CsRbBr2Cl4 in R-3m (2 + 2 superlattice) was studied in HSE06, where its calculated energy band gap equals 3.8 eV.
Within LC-ωPBE, KGdSeS in P2/m is found to have a calculated energy band gap of 7.2 eV.